compound, symmetry, functional, result
orthorhombic AlNi4B4, "Immm, #71", DFT-PBEsol, PBEsol orientation-averaged coefficient of linear thermal expansion α at 300 K in the full quasiharmonic approximation 11.1 10⁻⁶/K; fraction of the positive contribution to thermal expansion canceled by modes with negative Grüneisen parameters at 300 K (PBEsol) 0.0 %
hexagonal Ir3Zr5H, "P63/mcm, #193", DFT-PBEsol, PBEsol orientation-averaged coefficient of linear thermal expansion α at 300 K in the full quasiharmonic approximation 10.0 10⁻⁶/K; fraction of the positive thermal expansion canceled by negative-Grüneisen modes at 300 K (PBEsol) 0.0 %
rhombohedral PaThC2, "R-3m, #166", DFT-PBEsol, PBEsol orientation-averaged coefficient of linear thermal expansion α at 300 K in the full quasiharmonic approximation 6.2 10⁻⁶/K; fraction of the positive thermal expansion canceled by negative-Grüneisen modes at 300 K (PBEsol) 0.0 %; thermal pressure coefficient (∂P/∂T)_V over 300–1000 K (PBEsol) 3.10 MPa/K
cubic La3Se4, "I-43d, #220", DFT-PBEsol, PBEsol orientation-averaged coefficient of linear thermal expansion α at 300 K in the full quasiharmonic approximation 16.2 10⁻⁶/K; fraction of the positive thermal expansion canceled by negative-Grüneisen modes at 300 K (PBEsol) 0.0 %
Ga5Si11As4, P-4m2, DFT-PBEsol, PBEsol orientation-averaged coefficient of linear thermal expansion α at 300 K in the full quasiharmonic approximation 3.5 10⁻⁶/K; fraction of the positive thermal expansion canceled by negative-Grüneisen modes at 300 K (PBEsol) 40 %